Within HSE06, CaMgPd<sub>2</sub>Ge<sub>2</sub> (P-3m1) (remark: doubtful: it includes the strain energy of another functional's geometry) is found to have a ΔE<sub>f</sub> of -0.7 eV atom⁻¹.
Within PET-OMAD-S+D3(BJ) (machine-learned potential), Cd<sub>2</sub>HgZn<sub>2</sub>Se<sub>5</sub> (R3m) is found to have a softest optical mode frequency at q = 0 (negative if unstable) of 20.18 cm-1.
MgCd<sub>3</sub>SeTe<sub>3</sub> (P3m1) was studied in HSEsol, where its calculated energy band gap equals 1.4 eV.
InGaAl2AsPSb2 (P1) was studied in LDA, where its direction-averaged hole mass m<sub>h</sub> (harmonic mean) equals 0.141 mₑ and its highest Gamma-point phonon wavenumber of the calculated cell equals 374.3 cm-1.
Within r2SCAN0, CaGeTe<sub>2</sub> (R-3m) (2 GPa) is found to have a calculated E<sub>g</sub> (direct) of 2.747 eV.
Within HISS, Cd<sub>3</sub>SSe<sub>2</sub> (Immm) is found to have a calculated E<sub>g</sub> (direct) of 0.782 eV.
Within r2SCAN, brownmillerite Sr<sub>2</sub>In<sub>2</sub>O<sub>5</sub> (uniaxial [100] strain of +1.6%, laterally clamped) is found to have a softest optical mode frequency at q = 0 (negative if unstable) of 52.38 cm-1, an average high-frequency dielectric constant of 3.872 and a mean long-wavelength refractive index of 1.968.
SnPtS<sub>2</sub>Se<sub>2</sub> (P3m1) was studied in LDA (remark: doubtful: it relaxed to a cell whose proportions differ from the given one's by over 8%), where its mean atomic volume equals 21 Å^3/atom.